At the SevenNet-l3i5 (machine-learned potential) level, the Ta$_{Nb}$ defect in hafnium zirconium niobium nitride (Hf$_2$Zr$_3$NbN$_6$) (P3m1) (site fraction 1/4) shows a substitution energy of -0.15 eV.

At the r²SCAN level, the (110) surface of ordered Cd$_{0.5}$Hg$_{0.5}$S (Pmn2$_1$) (t$_{film}$ = 14.6 Å) shows a calculated band gap of 1.23 eV.

At the LDA level, the (110) surface of half-Heusler zirconium nickel tin (t$_{film}$ = 4.3 Å) shows a surface energy of 2.03 J/m2.

At the AM05 level, the Co$_{Zn}$[0] defect in cobalt zinc silicide (Co$_3$ZnSi$_5$) (P3m1) (36-atom supercell) shows a density of states within about 0.4 eV of the Fermi level of 0.514 states/eV per atom, a spin polarisation near the Fermi level of -1.32 % and a largest spin moment on one atom of 0.248 μB.

According to rev-vdW-DF2, the (001) surface of titanium cobalt silicide (TiCoSi) (Pnma) (t$_{film}$ = 3.4 Å) has a calculated band gap of 0.00 eV.

At the HSE06@PBE level, Al2AsP (P-4m2) shows a calculated band gap of 1.90 eV.

According to PET-OMat-S (machine-learned potential), the V$_{Sc}$[0] defect (site 2 of 2) in Sc$_2$YInAl$_2$N$_6$ (P1) (36 atoms per supercell, pure elements as reference) has a formation energy of 9.03 eV.

According to LAK, the (10-10) surface of MgTe (P63mc) (7.9 Å film) has an electron affinity of 3.28 eV.

According to vdW-DF-C09, the (111) surface of Pt$_3$Cd intermetallic (Pm$\bar{3}$m) (t$_{film}$ = 11.5 Å) (remark: doubtful: it includes the strain energy of another functional's geometry) has a surface energy of 1.89 J/m2.

According to PBE, the Ge$_{Si}$[0] defect (site 4 of 7) in ordered Ge$_{0.3}$Si$_{0.7}$ (Cm) (30-atom supercell) has a mean outward shift of the defect site's first shell of neighbours of 0.044 Å and a largest shift of a host atom of 0.044 Å.

At the r²SCAN level, the (010) surface of cesium gold copper oxide (Cs$_2$AuCuO$_2$) (C2/m) (t$_{film}$ = 5.8 Å) shows a surface energy of 0.22 J/m2.

At the HSE06@PBE level, the (11$\bar{2}$0) surface of thallium yttrium sulfide (TlYS$_2$) (R$\bar{3}$m) (t$_{film}$ = 7.9 Å) shows a calculated smallest direct gap of 2.899 eV.

At the PBEsol level, the (111) surface of Co (cobalt) (Fd$\bar{3}$m) (t$_{film}$ = 13.2 Å) shows a magnetic moment of 1.70 μB/atom.

According to rev-vdW-DF2, cadmium magnesium zinc telluride (CdMg$_2$ZnTe$_4$) (Pm) (remark: doubtful: it includes the strain energy of another functional's geometry) has an energy of mixing from CdZn3Te4 and CdMg3Te4 in the Pm structure of 9.070 meV/atom.

According to PBE+D3(BJ), S_{Br} (site 3 of 3) in orthorhombic ordered RuCl₀.₅Br₂.₅ (Amm2) (20% S-doped) has a lattice constant a of 5.816 Å, a lattice constant b of 10.96 Å, a lattice constant c of 6.215 Å, a mean distance from the doped site to its 2 nearest neighbours of 2.204 Å and a change in volume per atom of -2.492 %.

According to optB88-vdW, the Ag$_{Cd}$ defect in Cu$_2$Cd Laves phase (P6$_3$/mmc) (8.33% Ag-doped) has a density of states within about 0.4 eV of the Fermi level of 0.336 states/eV per atom.

At the PBE level, Mg17InAl3Sn3 (C2) shows a density of states within about 0.4 eV of the Fermi level of 0.426 states/eV per atom.

According to PBE, the In$_{i}$[0] defect in InN (indium nitride) (I4/mmm) (32-atom simulation cell, -0.75% equibiaxial strain parallel to (001)) has a largest shift of a host atom of 0.574 Å.

According to revTPSS, the Te$_{As}$ defect (next to 3 Al and 1 Ga) in Ga$_2$AlAs$_2$Sb (P3m1) (site fraction 1/8) (remark: doubtful: it includes the strain energy of another functional's geometry) has a substitution energy of 0.80 eV.

According to PBE, the Pt$_{Ag}$ defect in Lu$_2$IrAgBi$_2$ intermetallic (R3m) (site fraction 1/4) has a density of states within about 0.4 eV of the Fermi level of 0.177 states/eV per atom.

According to HSE06@PBE, the (10$\bar{1}$0) surface of indium aluminum gallium nitride (In$_3$AlGa$_2$N$_6$) (P31m) (t$_{film}$ = 10.1 Å) has an ionization potential of 6.11 eV.

According to r²SCAN+rVV10, the (010) surface of CoPtGeSi (Pmc2$_1$) (t$_{film}$ = 6.0 Å) has a density of states within about 0.2 eV of the Fermi level of 0.534 states/eV per atom.

According to PBE, the (11$\bar{2}$0) surface of SnGeSeTe (R3m) (t$_{film}$ = 6.3 Å) has an electron affinity of 4.13 eV.

According to LDA, MoO3-II (P21/m) has a calculated widest gap near the Fermi level of 1.969 eV and a calculated gap between filled and empty levels of 1.969 eV. When MoO3 (α, orthorhombic, Pnma) is measured, the optical gap is 3.1 eV (powder, 298 K, approximate, UV-Vis diffuse reflectance).